Simulation summary

Q: What does HSE give for Zn2GeSiSb3As (P1)?
A: The theoretical bandgap is 0.68 eV.

Q: What does GGA-PBEsol give for MoC (Cmcm) (on the lattice of MoB)?
A: The theoretical bandgap is 0.00 eV.
In experiments on unstrained MoC (NaCl type, Fm-3m), the band gap is 0 eV (a metal, no gap).

Q: What does TM give for Ga3AlBP5 (R3m) (-2.25% uniaxial strain parallel to [11-20])?
A: The theoretical bandgap is 0.80 eV.

Task: estimate the HSE12 result for ordered Mg3Al0.5In0.5 (P4/mmm).
Answer: theoretical bandgap 0.00 eV

Task: estimate the HISS result for intermetallic BaMgAg2Ga (Imm2) (remark: doubtful: it relaxed to a cell whose proportions differ from the given one's by over 8%).
Answer: theoretical bandgap 0.00 eV

Q: What does r²SCAN give for scandium sulfide (Sc4S) (R-3m)?
A: The theoretical bandgap is 0.00 eV.

Task: estimate the DD-RSH-CAM result for MgCdPbSiPAs3 (P1).
Answer: theoretical bandgap 0.84 eV

Task: estimate the HSE result for intermetallic AgYAl4 (Immm) (lattice parameters set to MgYAl4 values).
Answer: theoretical bandgap 0.00 eV